Zn on Ta's site in amorphous Ta4N5 (mean over sites) was studied in r²SCAN (remark: not checked against measurements; a learned potential made the glass; only 1 site gave a value; sites were chosen for an easy hop of the host's atom), where its solute–vacancy binding energy for an adjacent Ta vacancy (positive = attraction) equals -0.49 eV.
Within r²SCAN, Zr at an Ta site in a-Ta40W35Si25 (mean value over the sites sampled) (remark: not checked against measurements; a learned potential made the glass; only 2 sites gave a value; sites were chosen for an easy hop of the host's atom) is found to have a solute–vacancy binding energy for an adjacent Ta vacancy (positive = attraction) of 0.45 eV, a migration energy for exchange with a neighbouring Ta vacancy of 0.55 eV and an activation energy of the vacancy hop relative to that of Ta itself (difference in barriers minus vacancy binding) of -0.85 eV.
Within r²SCAN, Sn at an Ta site in a-Ta50Si20N30 (mean value over the sites sampled) (remark: not checked against measurements; a learned potential made the glass; sites were chosen for an easy hop of the host's atom) is found to have a solute–vacancy binding energy for an adjacent Ta vacancy (positive = attraction) of 0.61 eV.
Re at an Ta site in a-Ru37Ta37N26 (mean value over the sites sampled) was studied in r²SCAN (remark: not checked against measurements; a learned potential made the glass; only 1 site gave a value; sites were chosen for an easy hop of the host's atom), where its solute–vacancy binding energy for an adjacent Ta vacancy (positive = attraction) equals -0.07 eV and its activation energy of the vacancy hop relative to that of Ta itself (difference in barriers minus vacancy binding) equals 0.09 eV.
Ir at an Ta site in a-TaC (mean value over the sites sampled) was studied in RPBE on r2SCAN geometries (remark: not checked against measurements; a learned potential made the glass; some hops don't start from their lowest state; some hops differ from the host atom's; only 2 sites gave a value; sites were chosen for an easy hop of the host's atom), where its solute–vacancy binding energy for an adjacent Ta vacancy (positive = attraction) equals -0.24 eV and its activation energy of the vacancy hop relative to that of Ta itself (difference in barriers minus vacancy binding) equals -0.66 eV.
Re at an Ta site in a-Ta50Si20N30 (mean value over the sites sampled) was studied in r²SCAN (remark: not checked against measurements; a learned potential made the glass; only 2 sites gave a value; sites were chosen for an easy hop of the host's atom), where its solute–vacancy binding energy for an adjacent Ta vacancy (positive = attraction) equals -0.12 eV and its activation energy of the vacancy hop relative to that of Ta itself (difference in barriers minus vacancy binding) equals -0.29 eV.
Bi at an Ta site in a-Ru50Ta50 (mean value over the sites sampled) was studied in RPBE on r2SCAN geometries (remark: not checked against measurements; a learned potential made the glass; only 2 sites gave a value; sites were chosen for an easy hop of the host's atom), where its solute–vacancy binding energy for an adjacent Ta vacancy (positive = attraction) equals 0.39 eV and its migration energy for exchange with a neighbouring Ta vacancy equals 0.17 eV.